DFT results

r²SCAN on r²SCAN+rVV10 geometries run on bare Ge(100) in the p(2×2) buckled-dimer reconstruction, Co atom (bonded to 7 C, and to Ge of the surface) of intact adsorbed CoCp(CO)2, coverage 0.78 per nm² finished: Co Bader charge (ground state) = 0.54 e
LAK with a full core hole on r²SCAN geometries run on amorphous In-Ga oxide (In:Ga = 1:5), O atom (neighbours Ga at 1.87 Å (which has 5 O), Ga at 1.97 Å (4 O), In at 2.03 Å (6 O); 3.56 Å from the defect) at an O vacancy (charge 0; the missing O was bonded to 4 Ga; nearest metals Ga at 1.9 Å, Ga at 1.9 Å, Ga at 2.4 Å, Ga at 2.8 Å and Ga at 3.1 Å), 1 eV broadening, energy scale calibrated to ZnO's measured peak (remark: not checked against measurements; a learned potential made the glass; includes a lasting rearrangement of the glass) finished: O K-edge absorption cross section at the 1st of 3 peaks = 0.90 Mb, O K-edge absorption cross section at the 2nd of 3 peaks = 0.96 Mb, peak absorption cross section σ_peak at the oxygen K edge (3rd peak out of 3) = 0.57 Mb